DFT results

DFT (PBEsol) gives Ag6GeCrS8 in Pm a smallest first-neighbour distance of sulfur of 2.084 Å and a maximum first-shell bond length around sulfur of 2.497 Å.
PBE+D3(BJ) gives Ga2Tl2Se3Te in P3m1 a mass density of 6.627 g/cm³, an average distance from each atom to its closest neighbor of 2.632 Å, a cell parameter a of 4.013 Å, a cell length c of 16.40 Å and an avg. NN distance at the Tl site (4 neighbors) of 2.751 Å.